| Crystal | System | Method | Remark | Result |
|---|---|---|---|---|
| amorphous SiO2 surface with 4.1 OH groups per square nanometer | reaction O-H* + AlMe3 → O-AlMe2* + CH4 (first ligand exchange), 1.45 nm² supercell | HSE06-D3(BJ)//r2SCAN+rVV10 | one patch of a glass that a learned potential made | theoretical gap of the thin slab with its surface states (before the step) 7.32 eV; highest occupied level of the slab (before the step, relative to vacuum) -9.09 eV; lowest unoccupied level of the slab (before the step, relative to vacuum) -1.78 eV; theoretical gap of the thin slab with its surface states (at the transition state) 5.43 eV; theoretical gap of the thin slab with its surface states (after the step, with any gaseous product gone) 5.31 eV; highest occupied level of the slab (after the step, with any gaseous product gone, relative to vacuum) -7.03 eV |
| F-terminated Si(111) (one F per surface Si atom) | etch step (*Si)3SiF + HCl(g) → (*Si)2SiClF + *SiH (HCl breaking the Si-Si back bond), 1.15 nm² surface cell | HSE06-D3(BJ)//r2SCAN+rVV10 | its k-points omit Γ, so the gap may be too wide | theoretical gap of the thin slab with its surface states (before the step) 1.74 eV; highest occupied level of the slab (before the step, relative to vacuum) -7.18 eV; lowest unoccupied level of the slab (before the step, relative to vacuum) -5.45 eV; theoretical gap of the thin slab with its surface states (at the transition state) 1.62 eV; theoretical gap of the thin slab with its surface states (with the products adsorbed) 1.82 eV |
| β-Si3N4(0001) with surface group densities of 6.0 nm⁻² for NH2 and 6.0 nm⁻² for NH | etch step (*N)2(*NH)Si(CH3) + HF(g) + H2O(g) → (*N)2(*NH)SiF + CH4(g) + H2O(g) (HF replacing CH3, with H2O as the proton's relay), 1.50 nm² surface cell | HSE06-D3(BJ)//r2SCAN+rVV10 | - | theoretical gap of the thin slab with its surface states (before the step) 4.18 eV; highest occupied level of the slab (before the step, relative to vacuum) -4.92 eV; lowest unoccupied level of the slab (before the step, relative to vacuum) -0.74 eV; theoretical gap of the thin slab with its surface states (after the step, with any gaseous product gone) 4.36 eV; highest occupied level of the slab (after the step, with any gaseous product gone, relative to vacuum) -5.14 eV; lowest unoccupied level of the slab (after the step, with any gaseous product gone, relative to vacuum) -0.77 eV |